1. pristine Mo(110) compared to a-SiO2 with a surface OH density of 4.1 per nm², initial uptake of Mo(CO)6 after the inhibitor butanal (100 Pa; a layer with a one-molecule gap in each cell wherever it stays), precursor supplied at 10 Pa: transition-state theory on r²SCAN+rVV10 (no better than guessing on published processes) (remark: this method missed its lab check on sticking probabilities; first steps on ideal surfaces, not a film's selectivity; one patch of a glass that a learned potential made; the slab has a lower form; this approach missed its lab check on selectivity) decadic logarithm of the uptake rate ratio r(Mo(110))/r(SiO2) at 150 °C -12.4, decadic logarithm of the uptake rate ratio r(Mo(110))/r(SiO2) at 250 °C -10.7, decadic logarithm of the uptake rate ratio r(Mo(110))/r(SiO2) at 350 °C -9.4